First-principles data

According to PET-OMAD-S+D3(BJ) (machine-learned potential), AlGaSe2 (space group P-6m2, hexagonal) has a volume of 23.1 Å³/atom.
At the r²SCAN level, CrFe2Ni5 (space group I4/mmm, tetragonal) (remark: doubtful: it relaxed to a cell whose proportions differ from the given one's by over 8%) shows a volume of 11.4 Å³/atom.
According to r²SCAN, CoNi2RuSi8 (space group R-3m, rhombohedral) (pressure: 6 GPa) has a volume of 12.9 Å³/atom.
At the GGA-PBEsol level, HfTiMoPd (space group P4mm) (+3.6% biaxial strain in the (001) plane) shows a volume of 17.1 Å³/atom.